Simulation summary

## LuB2C (Pbam), Ge substituting for C, 1 in 8
DFT-PBEsol results
substitution energy: 3.7 eV